Computed values

InBAl$_{2}$Sb$_{4}$ (space group Pmm2), neutral missing boron atom, 32-atom cell by revPBE+D3(BJ) -> density of states within about 0.4 eV of the Fermi level 0.255 states/eV per atom